Calculated properties

Compound, System, Method, Remark, Result
"on Mo(321), the step BH₂OC(CH₃)(CHC(CH₃)(O))(a) → acac(a) + BH₂(a)", acac: acetylacetonate, optB88-vdW//rev-vdW-DF2, the same calculation in rev-vdW-DF2 missed its lab check, activation barrier from the adsorbed reactant 0.43 eV; energy of the transition state relative to the gas-phase reactant -2.92 eV
reaction CH₂CCHC* → CH₂C* + CHC* on Si-terminated PtSi(011) (axes b < a < c), -, r2SCAN+rVV10//rev-vdW-DF2, the same calculation in rev-vdW-DF2 missed its lab check, activation barrier from the adsorbed reactant 1.85 eV
the reaction SiHOCH(CH3)2* → SiOCH(CH3)2* + H* on Si-terminated C49-TiSi2(021) (axes a < c < b), -, optB88-vdW//rev-vdW-DF2, the same calculation in rev-vdW-DF2 missed its lab check; the surface itself rearranges, activation barrier from the adsorbed reactant 0.33 eV
Al(CH₃)₂F(ads) → Al(CH₃)F(ads) + CH₃(ads) on mixed-terminated (Al/Rh) RhAl(110), -, optB88-vdW//rev-vdW-DF2, the same calculation in rev-vdW-DF2 missed its lab check, activation barrier from the adsorbed reactant 0.06 eV; energy of the transition state relative to the gas-phase reactant -1.62 eV
reaction TiCpCl* → TiCl* + (Cp)* on Si-terminated TiSi(210) (axes b < c < a), -, optB88-vdW//rev-vdW-DF2, the same calculation in rev-vdW-DF2 missed its lab check; DFT didn't follow the whole path, activation barrier from the adsorbed reactant 1.64 eV
the reaction Ru(CH2CHCHCH2)* → Ru(CH2CHCHCH)* + H* on Ru(10-15), -, optB88-vdW//rev-vdW-DF2, the same calculation in rev-vdW-DF2 missed its lab check, activation barrier from the adsorbed reactant 0.65 eV
reaction Ti(CH3CH(CH2)CH3)(CH3)Cl2* → Ti(CH3C(CH2)CH3)(CH3)Cl2* + H* on Al-terminated γ-TiAl(110), -, rev-vdW-DF2, this method missed its lab check; further bonds break past the saddle, activation barrier from the adsorbed reactant 0.88 eV
N₂* → 2 N* on Cl-precovered Rh(111) (7.0 Cl/nm²), surface cell area 1.01 nm², r2SCAN+rVV10//rev-vdW-DF2, "the same calculation in rev-vdW-DF2 missed its lab check on clean surfaces' barriers; the layer rearranges into a higher form than its reference, and a lower one may exist; the slab's lower magnetic state isn't used", activation barrier from the adsorbed reactant 3.33 eV; reverse activation barrier from the separately adsorbed products 2.33 eV; energy of the transition state relative to the gas-phase reactant 3.21 eV